First-principles data

## amorphous SiO2 surface bearing 4.1 OH groups per nm², bis(ethylcyclopentadienyl)ruthenium adsorbed on a full inhibitor layer of CF3COOH (bound by CF3COOH + OH* → C2O2F3* + H2O; 3.4 per nm²), less one molecule per cell,, lateral cell area: 1.45 nm²
HSE06-D3(BJ)//r2SCAN+rVV10 results
remark: not checked against measurements; one patch of a glass that a learned potential made; the slab has a lower form
molecular adsorption energy (negative if bound): -0.79 eV